First-principles data

phosphosilicate glass (PSG) with P:Si = 1:8 (Si32P4O74 model), reaction P-O + H2 → P-H + H-O of one molecule with one P-O bond, one typical site, d(P–O) = 1.55 Å, ∠P–O–Si = 145°, attacked P coordination 4 O, leaving O coordination 1 P + 1 Si | PBE0-D3(BJ) on r2SCAN+rVV10 geometries (remark: the same calculation in r2SCAN+rVV10 missed its lab check on reaction energies; the glass is a bond-switching model) | reaction energy ΔE referenced to the isolated molecule and the bare glass, negative if favorable 0.39 eV
conversion of adsorbed N2H4 and adsorbed oxygen into adsorbed NH2NH and adsorbed OH on Ru(0001) | harmonic transition-state theory on rev-vdW-DF2 (remark: this method missed its lab check on barriers) | common logarithm of the rate constant of the forward reaction in s⁻¹ per site, at 200 °C and unit coverages 7.9 | common logarithm of the rate constant of the forward reaction in s⁻¹ per site, at 300 °C and unit coverages 8.7 | common logarithm of the rate constant of the forward reaction in s⁻¹ per site, at 400 °C and unit coverages 9.3 | log10 of the reverse reaction rate per site in s⁻¹ at unit coverages and 300 °C 8.4
initially clean monoclinic HfO2(-111) with 6.9 HCl per nm² adsorbed, removal of one surface atom as HfCl4(g), 1.31 nm² surface cell | rev-vdW-DF2//r2SCAN+rVV10 (remark: not checked against measurements; a rebuilt layer, which a real surface needn't reach; an upper bound) | energy cost of removal at the easiest site found, with any ligands abstracted from the surface 4.03 eV
the aqueous cleavage of the Si-O bond of Si(OSi(OH)3)2(OH)-OSi(OH)3 (a cluster model of SiO2) by F⁻, 3 further explicit waters, etchant at 1 mol/L, associative path | r2SCAN-D4/SMD//B3LYP-D4 (remark: this method missed its lab check) | maximum Gibbs energy rise from the reactants or any minimum to a later transition state at 25 °C 61.9 kJ mol⁻¹ | log10(k_Eyring/s⁻¹) per bond at 25 °C with 1 mol/L etchant 2.0
single-layer MoS2, recoil ejection of S from the surface, kick 25° from the outward normal at a random open azimuth to the S atom, which has 3 S-Mo bonds to the surface and is outermost, 1.40 nm² cell at 0 K | r2SCAN+rVV10 on r2SCAN geometries (remark: not checked against measurements) | rigid dissociation energy for loss of neutral S (no atoms relaxed) 6.25 eV
gaseous GeClI2⁻, singlet, anion of: chlorodiiodogermyl radical | ωB97X-D3(BJ) | harmonic vibrational wavenumber (mode 1 of 6, in increasing order) 62 cm-1 | harmonic vibrational wavenumber (mode 2 of 6, in increasing order) 93 cm-1 | harmonic vibrational wavenumber (mode 3 of 6, in increasing order) 113 cm-1 | harmonic vibrational wavenumber (mode 4 of 6, in increasing order) 203 cm-1 | harmonic vibrational wavenumber (mode 5 of 6, in increasing order) 213 cm-1 | harmonic vibrational wavenumber (mode 6 of 6, in increasing order) 331 cm-1
underdense amorphous InGaZnO4 of density 4.75 g/cm³, O atom (bonded to 1 In and 2 Zn; 3.31 Å from the defect) at an O vacancy (charge +2; the missing O was bonded to 1 In and 2 Zn; nearest metals In at 2.3 Å, Zn at 2.5 Å, Zn at 2.8 Å, Ga at 3.2 Å and Ga at 3.4 Å) | DFT (r2SCAN) (remark: not checked against measurements; a learned potential made the glass; without the cell's charged background, about 0.2 eV higher per unit of positive charge; with the core hole its sign may differ) | initial-state oxygen 1s core-electron binding energy minus its mean value in the film without defects -0.35 eV | initial-state O 1s core-level binding energy shift relative to the same atom in the defect-free structure 0.40 eV
α-cristobalite SiO2(101) surface with 4.9 single silanol groups per nm², C atom (in a molecule with no bond to the surface; bonded to H, 2 C and Ru; C-C 1.41 to 1.42 Å, C-Ru 2.22 Å; one of 6 alike) of intact adsorbed (benzene)(1,3-cyclohexadiene)ruthenium, adsorption density 0.61 nm⁻² | r2SCAN on r2SCAN+rVV10 geometries | ground-state Bader charge of C -0.09 e | final-state partial charge on C from Bader analysis, including the charge of the core hole -1.24 e | core-hole-induced increase in the adsorbate's Bader electron count (overestimates CT) 0.06 | spread of the C 1s initial-state shifts across like atoms (highest minus lowest) 0.23 eV
a regular Al-O bond near the interface of amorphous Al2O3 on amorphous InGa3Zn2O8, 0.1 Å into the amorphous InGa3Zn2O8 from interface 1, total charge 0, reaction: among the atoms of Al-O + H2, a step that breaks In-O and H-H and forms In-H, Zn-O and O-H | RPBE + transition-state theory with a kT/h prefactor (remark: one path at one site in one model; a more direct path may be much lower; not checked against measurements) | log10 of the zero-point-energy-corrected forward reaction frequency in Hz (s⁻¹) at 125 °C 2.0 | log10 of the zero-point-energy-corrected forward reaction frequency in Hz (s⁻¹) at 400 °C 6.7
dissociation of adsorbed Ta(CH3)3Cl into Ta(CH3)3* and Cl* on Al-terminated Al3Ta(110) | r2SCAN+rVV10//rev-vdW-DF2 (remark: the same calculation in rev-vdW-DF2 missed its lab check) | barrier height from the adsorbed reactant to the transition state 0.56 eV
gas-phase reaction CH2CHI → C2H2 + HI | ωB97M-V//PBE0-D3(BJ) (remark: this method missed its lab check on main-group barriers; spin-contaminated) | enthalpy of activation at 298 K for a single step 264.3 kJ mol⁻¹
titanium aluminide (TiAl) (#123), interstitial fluorine atom, most favorable position, F surrounded by 1 Al and 4 Ti atoms, with respect to F in gaseous F2 | PBEsol on rescaled r2SCAN geometries (remark: not checked against measurements; run without spin, though r2SCAN would give the crystal moments) | E_sol (no ZPE) -1.90 eV | zero-point-corrected dissolution energy (zero-point term from r²SCAN) -1.86 eV
sapphire (alumina), substitutional calcium on the aluminum site, spin-polarized, total moment 2 μB at charge state +1 and 1 μB at charge state 0 | HISS | mass-weighted lattice relaxation ΔQ between the +1 and 0 charge states 1.73 amu^½ Å | max. atomic displacement, +1/0 0.17 Å
O-enriched TiN(001)/monoclinic HfO2(010)/TiN(001) heterostructure (O excess of 3.7 nm⁻²), Ti atom (bonded to 4 N at 1.96 to 2.12 Å and 1 O at 2.09 Å; 3.2 Å from the defect's centre; in the electrode's outer plane) at Al on N's site (2.4 Å into the monoclinic HfO2(010) from the electrode's outer plane) in a stack | r2SCAN ΔSCF (remark: atoms' shifts narrowly missed their lab check; one small model of the interface; includes a wider rearrangement of the stack; atoms move off their sites) | BE(Ti 2p3/2) from the Fermi level after calibration against a single measured line 455.26 eV | Ti 2p CLS vs. the average BE in the defect-free electrode interior 0.29 eV
polar o-phase (Pca21) ZrO2 (001) film with 2 layers of metal ions and vacuum on both sides, 2 H2O added per 27 Å² cell on each of the two surfaces, polar c axis, (+) and (−) faces those of the as-cut slab | r2SCAN on r2SCAN+rVV10 geometries (remark: not checked against measurements; the film left that phase as it relaxed, and what it became depends on the search; sensitive to the arrangement of H) | vacuum level difference between the polar faces (positive minus negative) 0.00 eV
hcp Ru(0001) / 2 atomic planes of bcc Ta(110) / hcp Ru(0001) junction, written from the bottom layer up, lattice-matched with 11:9:11 surface cells, strains up to 0.1%, close-packed rows misoriented by 5° at the lower interface and 5° at the upper | DFT (r2SCAN) (remark: an idealized interface) | interlayer spacing at the Ta/top Ru interface 2.27 Å | smallest Ta–Ru nearest-neighbour separation across the upper Ta/Ru interface 2.58 Å
ZnCl2 adsorbed on Ir(111) | detailed balance with unit sticking on optB88-vdW//rev-vdW-DF2 (remark: the same calculation in rev-vdW-DF2 missed its lab check on binding energies) | base-10 logarithm of the desorption rate constant in s⁻¹ at 200 °C -2.3 | base-10 logarithm of the desorption rate constant in s⁻¹ at 300 °C 0.8 | base-10 logarithm of the desorption rate constant in s⁻¹ at 400 °C 2.9
wurtzite BeO (P63mc), F on O's site, in its lowest form at each charge | DD-r2SCAN (remark: not checked against measurements) | (+1/-1) defect level above the top of the valence band 9.24 eV | pressure coefficient of the (+1/-1) charge transition level with respect to the valence band edge 22 meV/GPa | pressure derivative of the (+1/-1) level depth below the conduction-band minimum 29 meV/GPa
LiNi2Sn (Fm-3m), r2SCAN structure | hybrid DFT (HSE06) (remark: the lattice has imaginary phonons at 295 K in one or more functionals) | vF (Fermi-surface average) 8.58 ×10⁵ m/s
CHCHCHCHCH on the (111) surface of rhodium precovered with 3.0 iodine atoms per nm², surface cell area 1.01 nm² | rev-vdW-DF2 | shortest C-Rh distance (adsorbate C, surface Rh) 2.01 Å | r_max(C–C), adsorbate-internal bonds 1.46 Å
•Ga≡N3 defect near the interface of SiO2 on polar-face Al0.25Ga0.75N, 0.6 Å into the Al0.25Ga0.75N from interface 1, the metal face, (0001), of Al0.25Ga0.75N against SiO2, total charge 0, reaction: Ga• + HCl → Ga-Cl + H | LC-ωPBE (remark: one path at one site in one model; the released atom ends up bonded, not free; an end point may not be fully relaxed; may include a change elsewhere in the stack; more than one step, with one saddle converged; not checked against measurements) | transition-state energy relative to the isolated neutral dangling bond and gas-phase HCl 0.94 eV
dissociation of adsorbed Al(CH3)F into Al(CH3)* and F* on Al-terminated RuAl(100) | r2SCAN+rVV10//rev-vdW-DF2 (remark: this method puts whole depositions too far uphill) | reaction energy relative to isolated adsorbed species, without coadsorbate interactions 0.94 eV
AlF3 + HN(CH3)2 → Al(N(CH3)2)F2 + HF (protonolysis, gas phase) | collision-limit rate theory on CCSD(T)//ωB97X-D3(BJ) (remark: the same calculation in ωB97M-V missed its lab check on rates; no saddle was found, and the real rate may be far lower; the pair may be trapped as a complex) | log10 of an upper limit on the rate constant (cm³ molecule⁻¹ s⁻¹) at 100 °C in the high-pressure limit -21.4 | log10 of an upper limit on the rate constant (cm³ molecule⁻¹ s⁻¹) at 200 °C in the high-pressure limit -19.0 | log10 of an upper limit on the rate constant (cm³ molecule⁻¹ s⁻¹) at 300 °C in the high-pressure limit -17.4 | log10 of an upper limit on the rate constant (cm³ molecule⁻¹ s⁻¹) at 400 °C in the high-pressure limit -16.2
the gas-phase dissociative electron attachment e⁻ + HOCl → ClO + H⁻ | ωB97M-V//ωB97X-D3(BJ) (remark: not checked against measurements) | Eth (thermochemical, 0 K) 3.22 eV